Within GGA-PBEsol, silicon-doped wurtzite ZnO (4.17% of the cation sites) with 4.17% compensating cation vacancies (zero pressure, single Zn44Si2O48 SQS realization, uniform (no nucleation or domain walls) switching through the layered hexagonal structure) (remark: the same calculation in r2SCAN+rVV10 missed its lab check; real films switch at far lower fields) is found to have an intrinsic coercive field from the maximum slope of the switching path, forward of 19.4 MV/cm and an intrinsic coercive field from max. dE/dP along the path, backward switching of 19.4 MV/cm.
Within HSEsol, Zn on Cu's site next to Zn on Cu's site in Cu2O [Pn-3m] (in its lowest form at each charge) (remark: not checked against measurements) is found to have a relaxation volume ΔV_rel of the 0 charge state of 4.4 Å3, a lowest (most negative or least positive) strain derivative of the formation energy among defect orientations, (001) biaxial tension, q = 0 of -39 meV/%, a largest (most positive or least negative) strain derivative of the formation energy among defect orientations, (001) biaxial tension, q = 0 of 6 meV/%, a strain sensitivity of the defect formation energy under [110] uniaxial tensile stress, signed minimum over orientations (q = 0) of -32 meV/% and a maximum ∂E_form/∂ε over orientations, uniaxial tension along [110] with lateral relaxation, charge state 0 of 8 meV/%.